When the point defect V_O^× in magnesium nickel oxide MgNiO2 (R-3m) (28 atoms per supercell) is calculated with DFT (PBE), the mean outward displacement of first-shell atoms from the defect site is -0.021 Å and the largest atomic shift in the host crystal is 0.150 Å.

We ran DFT (PBEsol) on the point defect Ge_Si^× (site 2 of 2) in GeSi3O8 (Immm) (48 atoms per supercell) and found that its mean outward displacement of first-shell atoms from the defect site is 0.071 Å and its largest atomic shift in the host crystal is 0.080 Å.